[r2SCAN] Ga3AlB3N7 in R3m: harmonic mean of the directional hole effective masses = 0.662 m_0
[rVV10] Al2SeSH2 in P1 (remark: doubtful): harmonic mean of the directional hole effective masses = 2.400 m_0
[PBEsol] Mg2HfGe3O10 in Cm: harmonic mean of the directional hole effective masses = 2.432 m_0, VRH shear modulus G = 72.20 GPa, isotropic Young's modulus in the Voigt–Reuss–Hill (VRH) scheme = 188.7 GPa, highest Γ-point phonon frequency of the simulation cell = 800.6 cm⁻¹, excess enthalpy over a mechanical mixture of Cmcm MgGe2O5 and Cmcm MgHf2O5 = 27.81 meV/atom, polycrystalline Poisson's ratio ν (Hill average) = 0.307
[PBEsol] Li4AgAu3Se4 in C2/m: harmonic mean of the directional hole effective masses = 0.627 m_0, VRH shear modulus G = 6.09 GPa, isotropic Young's modulus in the Voigt–Reuss–Hill (VRH) scheme = 17.14 GPa, polycrystalline Poisson's ratio ν (Hill average) = 0.408, polycrystalline longitudinal sound velocity = 2.394 km s⁻¹
[MGGAC] In3Ga5Se5S3 in P3m1: harmonic mean of the directional hole effective masses = 0.546 m_0
[r2SCAN] gadolinium indate in R-3c (remark: doubtful): harmonic mean of the directional hole effective masses = 1.316 m_0
[r2SCAN] Cs2ZnPbCl6 in Fm-3m: harmonic mean of the directional hole effective masses = 0.660 m_0
[PBEsol+D3(BJ)+U] MgHg2Zn2Te5 in Imm2: harmonic mean of the directional hole effective masses = 0.157 m_0
[r2SCAN] Sc3InGa2N6 in P3m1: harmonic mean of the directional hole effective masses = 0.517 m_0
[MS1] Pb5SSeTe3 in R3m: harmonic mean of the directional hole effective masses = 0.115 m_0
[LDA] CaSiAs2 in I-42d: harmonic mean of the directional hole effective masses = 0.261 m_0
[r2SCAN] HfSn2GeO8 in Cmm2: harmonic mean of the directional hole effective masses = 1.605 m_0, VRH shear modulus G = 108.9 GPa, isotropic Young's modulus in the Voigt–Reuss–Hill (VRH) scheme = 280.8 GPa, polycrystalline Poisson's ratio ν (Hill average) = 0.289, polycrystalline longitudinal sound velocity = 7.036 km s⁻¹
[r2SCAN] K2TeO4 in I4/mmm: harmonic mean of the directional hole effective masses = 2.209 m_0
[r2SCAN] CdMg2Zn2STe4 in Cm: harmonic mean of the directional hole effective masses = 0.500 m_0, highest Γ-point phonon frequency of the simulation cell = 334.9 cm⁻¹, excess enthalpy over a mechanical mixture of Imm2 CdZn4STe4 and Imm2 CdMg4STe4 = 10.22 meV/atom
[PBEsol+D3(BJ)] K2AgI2Br in Immm: harmonic mean of the directional hole effective masses = 0.810 m_0
[LDA] TeSe5 in C2 (remark: doubtful: the gap is so narrow that the bands may be inverted): harmonic mean of the directional hole effective masses = 0.157 m_0
[r2SCAN] KLaSi2O6 in Fm-3m (remark: doubtful): harmonic mean of the directional hole effective masses = 1.000 m_0
[r2SCAN] Ba4P2IBr in P2/m (remark: doubtful): harmonic mean of the directional hole effective masses = 1.650 m_0
[LDA] Rb3KO2 in P-4m2: harmonic mean of the directional hole effective masses = 2.710 m_0
[LDA] Zn5STe4 in Imm2: harmonic mean of the directional hole effective masses = 0.345 m_0
[r2SCAN] Zr2GeSnO8 in I-4 (remark: doubtful): harmonic mean of the directional hole effective masses = 3.355 m_0
[rev-vdW-DF2] HfSn3S4Se4 in P3m1 (remark: doubtful): harmonic mean of the directional hole effective masses = 0.519 m_0
[r2SCAN] BeHgCd2S4 in R3m: harmonic mean of the directional hole effective masses = 0.392 m_0
[r2SCAN] Al4GeSiO10 in Amm2: harmonic mean of the directional hole effective masses = 2.093 m_0